Simulation summary

crystal & space group & case & functional & remark & substitution energy [eV] \\
\hline
L12 TaRh$_3$ & Pm$\bar{3}$m & substitutional vanadium on the rhodium site, site fraction 1/24 & HSE06 & doubtful: it includes the strain energy of another functional's geometry & 0.41 \\
Sc$_2$Ti$_2$N$_3$ (scandium titanium nitride) & P$\bar{1}$ & substitutional phosphorus on the nitrogen site (next to 3 Sc and 3 Ti), site fraction 1/15 & r2SCAN & - & 3.16 \\
intermetallic Ca$_5$Zn$_3$ & Fmmm & substitutional magnesium on the zinc site (site 2 of 3), site fraction 1/12 & PET-OMat-S (machine-learned potential) & - & 0.68 \\
Ba$_2$RuFeO$_6$ (barium ruthenium iron oxide) & Fm$\bar{3}$m & substitutional iridium on the iron site, site fraction 1/4 & WC & not the ground state; doubtful: it includes the strain energy of another functional's geometry & 1.36 \\
Cd$_2$GeAs$_4$ & Pnma & substitutional lead on the germanium site, site fraction 1/4 & HSE06 & doubtful: it includes the strain energy of another functional's geometry & 0.71 \\
intermetallic ScMnPd$_6$ & P4/mmm & substitutional titanium on the manganese site, site fraction 1/4 & SevenNet-l3i5 (machine-learned potential) & - & -1.68 \\
intermetallic Ca$_4$Cu & P$\bar{1}$ & substitutional lithium on the copper site, site fraction 1/6 & r2SCAN & - & 0.34 \\
MgCd2Se3 & Cm & S substituting for Se (site 2 of 6), 1 in 12 & mBEEF & doubtful: it includes the strain energy of another functional's geometry & -0.17 \\
L12 TiIr$_3$ & Pm$\bar{3}$m & substitutional tungsten on the iridium site, site fraction 1/24 & r2SCAN & - & 1.10 \\
PdIn & Pm-3m & Mo substituting for In, 1 in 16 & PBEsol & - & 2.47 \\
mcbirneyite (Cu$_3$V$_2$O$_8$) & - & substitutional bromine on the oxygen site (site 2 of 4), site fraction 1/16 & PBEsol & doubtful & 1.25 \\
hexagonal Ga$_2$S$_3$ & P6$_1$ & substitutional aluminum on the gallium site (site 2 of 2), site fraction 1/12 & r2SCAN+D3(BJ) & - & -1.04 \\
BSi$_2$P & I$\bar{4}$2d & substitutional tin on the phosphorus site, site fraction 1/16 & HSE06 & doubtful: it includes the strain energy of another functional's geometry & 3.38 \\
MgZn3Se4 & P-43m & P substituting for Se, 1 in 16 & PBEsol & - & 2.15 \\
intermetallic Pt$_3$Ag$_5$ & R$\bar{3}$m & substitutional gold on the silver site (site 1 of 3), site fraction 1/20 & MS1 & doubtful: it includes the strain energy of another functional's geometry & -0.05 \\
ZrGeO$_4$ & I4$_1$/a & substitutional rhenium on the germanium site, site fraction 1/8 & r2SCAN & - & 3.01 \\
Y$_4$SbBi$_3$ & P2/c & substitutional selenium on the bismuth site (site 3 of 3), site fraction 1/12 & MS0 & doubtful: it includes the strain energy of another functional's geometry & -1.75 \\
intermetallic ScHfRuNi & F$\bar{4}$3m & substitutional manganese on the ruthenium site, site fraction 1/8 & HSE06 & - & 3.10 \\
L12 TaCo3 & Pm-3m & Cr substituting for Ta, 1 in 8 & N12 & doubtful: it includes the strain energy of another functional's geometry & 1.39 \\
Zr5Sn3P & P63/mcm & As substituting for P, 1 in 4 & r2SCAN+SOC & doubtful: it includes the strain energy of another functional's geometry & 0.60 \\
intermetallic Ni$_3$In$_7$ & Im$\bar{3}$m & substitutional magnesium on the indium site (4-fold site), site fraction 1/28 & PBEsol & - & -0.02 \\
Y4SnPTe2 & P2/m & S substituting for Te (site 1 of 2), 1 in 8 & PET-MAD-S 1.6 (machine-learned potential) & - & -0.48 \\
Nb2AuC & P63/mmc & B substituting for C, 1 in 8 & PET-MAD-S 1.6 (machine-learned potential) & - & 0.34 \\
CrGa4 & R-3m & W substituting for Cr, 1 in 5 & HSE06 & - & -0.60 \\